BeHg₃S₄ in P-43m, No. 215, biaxially strained by -1.2% in the (001) plane
functional: DFT (r2SCAN)
m_e*: 0.12 m0

Ti₆HfAl in P-6m2, No. 187
functional: DFT (r2SCAN)
cell volume per atom: 17.7 Å^3/atom

Ag₄InSn₂Sb in Pmm2, No. 25
functional: DFT-PBEsol
cell volume per atom: 21.4 Å^3/atom

MgHg2Zn3Te6 in Pmm2
functional: HLE17
m_e*: 0.10 m0